DFT results

Crystal, Space group, Case, Theory, Volume [Å^3/atom]
RbVCrO6, #74, at 4 GPa, LDA, 12.2
PdCo3Si4, #6, -, PET-OMat-S (machine-learned potential), 12.6
ordered Hf0.25Ti0.75O2, #10, -, CHGNet 0.3.0 (machine-learned potential), 11.2
RuFeGa2, P4/mmm, at 6 GPa, GGA-PBE, 12.8
ordered Hg0.8Zn0.2S, #160, "(10-10) biaxial strain, ε = -1.6%", MACE-MPA-0 (machine-learned potential), 25.3
HfWN2, #187, -, LAK, 11.1
ordered Ba0.5Sr0.5RuO3, #44, -, SevenNet-l3i5 (machine-learned potential), 13.1
HfPtSe4, P2/m, -1% biaxial strain in the (100) plane, PBE+D3(BJ), 22.1
Cd2ZnS3, #44, at 1.5 GPa, r2SCAN+D4, 22.5
GeTiO4, #186, -, GGA-PBE, 23.1
Ge2SnTiO6, #123, -, GGA-PBE, 12.5
GaBP2, #160, "(0001) biaxial strain, ε = -3%", GGA-PBEsol, 14.9